First-principles data

Formula, Symmetry, Theory, Result
K3CaIr2O9, P63/mmc, r²SCAN, electric field gradient Vzz at Ir -8.20 ×10²¹ V/m²; ηQ(Ir) 0.00
Rh2Pt, P-3m1, r²SCAN, electric field gradient Vzz at Rh 0.26 ×10²¹ V/m²; electric field gradient Vzz at Pt 3.31 ×10²¹ V/m²; ηQ(Pt) 0.00
BiCuIrO6, Pc, r2SCAN+U, electric field gradient Vzz at Ir 15.3 ×10²¹ V/m²; ηQ(Ir) 0.72; absolute value of the nuclear quadrupole coupling constant of iridium 302 MHz; highest zero-field quadrupole resonance frequency of the Ir nuclei 163 MHz
Ta3Nb2Au2, P-1, r²SCAN, electric field gradient Vzz at Au -11.0 ×10²¹ V/m²; ηQ(Au) 0.67
Ca2Ir2Si2C, C2/m, r²SCAN, electric field gradient Vzz at Ir -14.0 ×10²¹ V/m²; ηQ(Ir) 0.40
Hf3NiIr2Ga2Al, Amm2, r²SCAN, electric field gradient Vzz at Ir 42.8 ×10²¹ V/m²; ηQ(Ir) 0.20
Mg3AuZn2, Cmmm, r²SCAN, electric field gradient Vzz at Au 2.49 ×10²¹ V/m²; ηQ(Au) 0.50; absolute value of the nuclear quadrupole coupling constant of gold 32.9 MHz; highest zero-field quadrupole resonance frequency of the Au nuclei 17.1 MHz
YRhAu2, I4/mmm, r²SCAN, electric field gradient Vzz at Au 5.52 ×10²¹ V/m²; ηQ(Au) 0.00
LaYIr4Si4, P4/mmm, r²SCAN, electric field gradient Vzz at Ir -5.27 ×10²¹ V/m²; ηQ(Ir) 0.05; absolute value of the nuclear quadrupole coupling constant of iridium 104 MHz; highest zero-field quadrupole resonance frequency of the Ir nuclei 52.0 MHz
Sr2PtSn3, Fmmm, r²SCAN, electric field gradient Vzz at Pt 21.6 ×10²¹ V/m²; ηQ(Pt) 0.07
Ca4Pt, Cmce, r2SCAN+rVV10, electric field gradient Vzz at Pt 1.67 ×10²¹ V/m²; ηQ(Pt) 0.39
LaAuIn, Pnma, r²SCAN, electric field gradient Vzz at Au 14.7 ×10²¹ V/m²; ηQ(Au) 0.34